{"compound": "*CHNH2 → *CHNH + *H on the Al/Co-terminated CoAl(110) facet", "method": "harmonic transition-state theory on r2SCAN+rVV10//rev-vdW-DF2", "remark": "the same calculation in rev-vdW-DF2 missed its lab check on barriers; the slab's lower magnetic state isn't used", "log10 of the forward rate constant in s⁻¹ at 200 °C": 6.2, "log10 of the forward rate constant in s⁻¹ at 300 °C": 7.5, "log10 of the forward rate constant in s⁻¹ at 400 °C": 8.4, "log10 of the reverse rate constant in s⁻¹ at 300 °C, per site at unit coverages": -3.0}
{"compound": "the aqueous conversion of [Cu(CH5N)(H2O)5]²⁺ (octahedral, doublet, ligand bound by 1 amine N) to [Cu(CH5N)(H2O)4]²⁺ (square pyramidal, doublet, ligand bound by 1 amine N)", "system": "balanced by liquid water; ligand, in any protonation state: methylamine", "method": "r2SCAN-D4/SMD//B3LYP-D4 with no outer waters", "remark": "not checked against measurements", "standard Gibbs free energy change at 25 °C [kJ mol⁻¹]": 5.0}
{"compound": "clean (-111) surface of monoclinic HfO2", "system": "ordered monolayer of the thiol C11H24OS (R-SH → RS* + H*, R = 11-hydroxyundecyl, H* on a surface anion)", "method": "optB88-vdW on rev-vdW-DF2 geometries", "remark": "this kind of calculation missed its lab check; at one density or more, protons moved, so the layer isn't quite the equation's product", "packing density with the lower energy per molecule (2.29 vs. 4.58) [molecules/nm²]": 2.29}
{"compound": "the reaction Mo(PhMe)2* + O* → Mo(cyclo[C(CH2)CHCHCHCHCH])(PhMe)* + OH* on Mo(110)", "method": "optB88-vdW//rev-vdW-DF2", "remark": "the same calculation in rev-vdW-DF2 missed its lab check", "energy barrier measured from the isolated adsorbed reactants [eV]": 1.31}
{"compound": "surface reaction CH3C(CH2)(CH3)N(a) → CH3C(CH)(CH3)N(a) + H(a) on the Si termination of hexagonal MoSi2(10-11)", "method": "RPBE//rev-vdW-DF2", "activation energy from the adsorbed reactant [eV]": 1.25}
{"compound": "the gas-phase dissociative electron attachment e⁻ + WOCl4(C2H4) → WCl4(C2H4) + O⁻", "method": "B2GP-PLYP-D3(BJ)//ωB97X-D3(BJ)", "remark": "not checked against measurements; a ground state's spin is unsure", "thermodynamic energy threshold E_thr at 0 K [eV]": 4.60}
{"compound": "beta-trisilicon tetranitride", "space_group": "P6_3/m", "system": "N on the Si site (N_Si), charge -2, spin 1/2, about C1 symmetry, nucleus: N with 2 Si at 1.61 to 1.62 Å, 2.58 Å from the atom with the most spin", "method": "HSE", "¹⁴N isotropic hyperfine coupling constant [MHz]": 6.33, "axial part b of the ¹⁴N hyperfine interaction (A∥ = a_iso + 2b) [MHz]": 1.51, "¹⁴N quadrupole coupling constant e²qQ/h [MHz]": 0.98, "EFG asymmetry parameter η": 0.34, "Voronoi atomic spin population ρ [electrons]": 0.026, "atomic s spin population ρs (PAW sphere) [electrons]": 0.002}
{"compound": "AlEt3 adsorbed on hydroxylated rutile SnO2(110), with 4.7 terminal OH and 4.7 bridging OH per nm²", "system": "adsorbed without dissociation, 0.78/nm²", "method": "r2SCAN+rVV10", "remark": "not checked against measurements; the gap nearly closes, so it's sensitive to the cell and method; depends on the slab's thickness; counts from the monomer, though the vapour can be largely dimers; at best metastable, as a reacted form is lower in r2SCAN+rVV10", "adsorption energy (negative if bound) [eV]": -1.50}
{"compound": "aqueous [PtCl2(OH)2(H2O)2]", "system": "octahedral, singlet", "method": "B3LYP-D4/C-PCM with no outer waters", "length of the Pt–Cl bond [Å]": 2.351, "Pt–O(hydroxide) bond distance [Å]": 1.964, "Pt–Ow bond distance [Å]": 2.114}
{"compound": "amorphous form of Ga2O3", "system": "O atom (bonded to 3 Ga; 3.35 Å from the defect) at interstitial H (charge -1; as a hydroxyl; nearest metals Ga at 2.4 Å, Ga at 2.7 Å, Ga at 2.8 Å, Ga at 2.9 Å and Ga at 3.1 Å)", "method": "r²SCAN", "remark": "not checked against measurements; a learned potential made the glass; metals trap two of the electrons, and in HSE06 such forms are almost never as stable as charge +1; without the cell's charged background, about 0.2 eV higher per unit of positive charge; with the core hole its sign may differ", "O 1s XPS binding energy shift (initial-state approximation) referenced to the mean of all O sites in the defect-free film [eV]": 0.06, "ΔEB(O 1s, initial state) with respect to the same site in the defect-free cell [eV]": 0.06}
{"compound": "4H-carborundum", "space_group": "P6_3mc", "system": "Ga-on-C substitution (Ga_C), polytype 4H, h-type C site, defect charge +2, unpaired electrons: 3, carrier scattering omitted, 1E20 defects/cm3, temperature 300 K, relaxation-time approx.", "method": "r2SCAN + T-matrix and Boltzmann transport", "remark": "this method missed its lab check on dopants that give free carriers; the defect's scattering is probably a little low; leaves out scattering by the defect's spin or reorientation", "phonon frequency at 50% thermal conductivity accumulation [THz]": 2.6, "phonon MFP Λ at κ_cum/κL = 50% [nm]": 1300}
{"compound": "monoclinic (P21/c) HfO2 with Si on 6.25% of the cation sites", "system": "clamped to the polar phase's (001) plane at 0% biaxial strain, in its own lowest orientation, one quasi-random Hf30Si2O64 cell", "method": "r²SCAN", "remark": "not checked against measurements", "smallest pseudocubic lattice constant [Å]": 4.997, "intermediate pseudo-cubic cell parameter [Å]": 5.172, "longest pseudocubic axis [Å]": 5.298}
{"compound": "Ti(NMe2)4 adsorbed on bare Ir(111)", "system": "adsorbed without dissociation, 0.98/nm²", "method": "r2SCAN+rVV10", "remark": "this method missed its lab check", "adsorption energy (negative if bound) [eV]": -3.65}
{"compound": "gaseous TaEtCl3", "system": "name: trichloro(ethyl)tantalum", "method": "ωB97M-V//ωB97X-D3(BJ)", "remark": "a ground state's spin is unsure", "Ta-centred 5d character of the orbital holding the additional electron in the structurally relaxed anion [%]": 76, "Cl-centred 3p character of the orbital holding the additional electron in the structurally relaxed anion [%]": 15, "fraction of the relaxed anion's excess-electron orbital outside the occupied free-atom shells [%]": 6, "root-mean-square (RMS) radius of the orbital occupied by the extra electron in the geometry-optimized anion [Å]": 1.7}
{"compound": "HF-facilitated splitting of the Si–N linkage of Si(NH2)3-NHSiH3 (a molecular model of silicon nitride) by water in aqueous media", "system": "microsolvated by 3 extra waters, 1 mol/L etchant, associative route", "method": "PBE0-D3(BJ)/SMD//B3LYP-D4", "remark": "this method missed its lab check; the change with temperature is unreliable; ωB97M-V's Si-N barriers are far below those from measured etch rates", "log10 of the Eyring rate constant per bond (s⁻¹) at 80 °C and 1 M etchant": 7.3}
{"compound": "S substituting for Ni at the Σ3 (111)[1-10] symmetric tilt grain boundary in fluorite NiSi2", "system": "substituting for Ni 0.4 Å from the boundary plane, one solute atom per 0.88 nm²", "method": "r²SCAN", "remark": "not checked against measurements; the solute relaxes over 1 Å off that site", "segregation energy relative to a substitutional site in bulk NiSi2 (negative = favorable segregation) [eV]": -2.46}
{"compound": "F⁻-induced Ge–H bond scission in the SiGe model cluster Ge(SiH3)(OH)2–H in water", "system": "microsolvated by 3 extra waters, 1 mol/L etchant, associative route", "method": "LC-ωPBE-D3(BJ)/SMD//B3LYP-D4", "remark": "this method missed its lab check; in ωB97M-V/SMD it lies below a neighboring minimum, so is no barrier from that side", "relative Gibbs energy of the third transition state (hydrogen transfer, 25 °C, separated reactants = 0) [kJ mol⁻¹]": 143.7}
{"compound": "bare Si0.5Ge0.5(100), with buckled dimers (p(2×2))", "system": "PH3 adsorbed, 1.22 nm² cell, gas at 10 Pa", "method": "transition-state theory on r2SCAN+rVV10", "remark": "not checked against measurements; one random arrangement of the alloy", "log10(equilibrium coverage) of the molecularly adsorbed species at 250 °C, as a fraction of sites and with reactions neglected": -0.3}
{"compound": "AlN(0001), with NH2 on three in four of the top Al atoms and NH3 on the rest", "system": "tetrakis(ethylmethylamido)hafnium adsorbed, 1.00 nm² cell", "method": "r2SCAN+rVV10", "remark": "crowded by its periodic images; the polar slab has an unscreened field", "shortest H–H distance between the molecule and the surface [Å]": 2.17, "total Bader charge of the adsorbed molecule [e]": -0.02}
{"compound": "zinc-blende Al0.75Sc0.25N co-doped with 2.08% Zn on the cation sublattice and 2.08% O on the anion sublattice", "system": "cell and ions relaxed to zero stress, single Al35Sc12ZnN47O SQS cell", "method": "HSE06 on r2SCAN+rVV10 geometries", "remark": "this method missed its lab check", "computed energy band gap (counting any defect levels) [eV]": 3.95}
{"compound": "IGZO", "space_group": "R3m", "system": "Ti-on-Zn substitution (Ti_Zn), ordered model, q = +2, n_def = 1×10²⁰ cm⁻³, without phonon-carrier scattering", "method": "HSE06 (partly with r2SCAN force constants) + T-matrix and Boltzmann transport", "remark": "the same calculation in r2SCAN missed its lab check on dopants that give free carriers; the defect's scattering is probably a little low; the real, disordered material conducts heat much less well", "average phonon-defect scattering rate at 0.5 THz due to force-constant changes only [ns⁻¹]": 0.021, "average phonon-defect scattering rate at 1 THz due to force-constant changes only [ns⁻¹]": 0.35, "average phonon-defect scattering rate at 1.5 THz due to force-constant changes only [ns⁻¹]": 2.3, "average phonon-defect scattering rate at 2 THz due to force-constant changes only [ns⁻¹]": 18, "average phonon-defect scattering rate at 3 THz due to force-constant changes only [ns⁻¹]": 57, "average phonon-defect scattering rate at 4 THz due to force-constant changes only [ns⁻¹]": 47}
{"compound": "MgO", "space_group": "Fm-3m", "system": "P on Mg's site, charge +3, no free-carrier scattering, 1e20 defects/cm³", "method": "PBEsol (partly with r2SCAN force constants) + T-matrix and Boltzmann transport", "remark": "the same calculation in r2SCAN missed its lab check on dopants that give free carriers; the defect's scattering is probably a little low", "average inverse relaxation time for phonon-defect scattering at 2 THz [ns⁻¹]": 0.96, "average inverse relaxation time for phonon-defect scattering at 3 THz [ns⁻¹]": 4.0, "average inverse relaxation time for phonon-defect scattering at 4 THz [ns⁻¹]": 13, "average inverse relaxation time for phonon-defect scattering at 6 THz [ns⁻¹]": 130, "average inverse relaxation time for phonon-defect scattering at 8 THz [ns⁻¹]": 130, "average inverse relaxation time for phonon-defect scattering at 12 THz [ns⁻¹]": 210}
{"compound": "Ta(NtBu)(NEt2)3 adsorbed on bare α-Al2O3(0001)", "system": "adsorbed without dissociation, 0.73/nm²", "method": "rev-vdW-DF2//r2SCAN+rVV10", "remark": "not checked against measurements; partly dissociated, with a bond stretched by over 18%", "adsorption energy (negative if bound) [eV]": -3.43}
{"compound": "single Ag adatom on the Pd(111) surface", "method": "RPBE", "remark": "the same calculation in r2SCAN+rVV10 missed its lab check on metal adatoms; the slab's magnetism may be an artefact", "adatom binding energy relative to the free atom (negative = bound) [eV]": -1.909}